BiCsF6Zn in P312, -0.5% biaxial strain in the (10-10) plane by r2SCAN (remark: without LO-TO splitting) → highest phonon wavenumber at q = 0 (without LO–TO splitting) 436 1/cm
Ba2O9Sn2SrTi in P-3m1 by r²SCAN+D3(BJ)-ATM → harmonic mean of the directional hole effective masses 1.107 m_0, highest Γ-point phonon frequency of the simulation cell 790.1 1/cm